Calculated properties

compound & symmetry & system & method & electronic density of states near the Fermi level (within about 0.4 eV) [states/eV per atom] \\
\hline
TaSnSe4 & P-3m1 & Sb substituting for Ta, 1 in 4 & PBE+D3(BJ) & 0.222 \\